According to r2SCAN meta-GGA, InTiO (Pmmn) has a mass per unit volume of 5.75 g/cm^3, an E_hull (compound itself excluded from the hull) of 190 meV atom⁻¹, an atomisation energy per atom of 4.99 eV atom⁻¹ and a Fermi-level density of states of 0.32 per eV per atom.

At the r2SCAN meta-GGA level, Y5N4 (P21) shows a mass per unit volume of 5.56 g/cm^3, an E_hull (compound itself excluded from the hull) of 15 meV atom⁻¹, an atomisation energy per atom of 6.14 eV atom⁻¹ and a Fermi-level density of states of 0.23 per eV per atom.

According to r2SCAN meta-GGA, BaSrZrO4 (Pbcm, #57) has a mass per unit volume of 5.57 g/cm^3, an E_hull (compound itself excluded from the hull) of 33 meV atom⁻¹ and an atomisation energy per atom of 6.37 eV atom⁻¹.

According to r2SCAN+rVV10, Ca2SnS4 (Cm, #8) has a mass per unit volume of 3.24 g/cm^3, an E_hull (compound itself excluded from the hull) of 215 meV atom⁻¹ and an atomisation energy per atom of 4.31 eV atom⁻¹. In experiments on Ca2SnS4 (orthorhombic, Pnma), the density is 2.9256 g/cm³ (calculated from X-ray cell).

At the r2SCAN+rVV10 level, CuC8 (Pmmm, #47) shows a mass per unit volume of 3.25 g/cm^3, an atomisation energy per atom of 7.00 eV atom⁻¹ and a Fermi-level density of states of 0.137 per eV per atom.

At the r2SCAN+rVV10 level, CuCoAuSe3 (P4/nmm) shows a mass per unit volume of 7.35 g/cm^3, an E_hull (compound itself excluded from the hull) of 255 meV atom⁻¹, an atomisation energy per atom of 3.52 eV atom⁻¹ and a Fermi-level density of states of 0.55 per eV per atom.

According to r2SCAN meta-GGA, SrLa2ZnO5 (P21/c) has a mass per unit volume of 6.37 g/cm^3, an E_hull (compound itself excluded from the hull) of 52 meV atom⁻¹ and an atomisation energy per atom of 5.84 eV atom⁻¹.

According to r2SCAN+rVV10, NiRh2Sb3 (P21/m) (no spin) has a mass per unit volume of 9.51 g/cm^3, an atomisation energy per atom of 4.59 eV atom⁻¹ and a Fermi-level density of states of 0.524 per eV per atom.